Computed values

Sr2AuO2Br (R-3m) / r²SCAN+rVV10 / calculated least direct gap: 2.85 eV
rhombohedral Sr₂CuO₂Cl (R3̄m, no. 166) / HSE06 hybrid DFT / calculated least direct gap: 4.28 eV
Ba2AgO2Br (R-3m) / HSE06 hybrid DFT / calculated least direct gap: 4.00 eV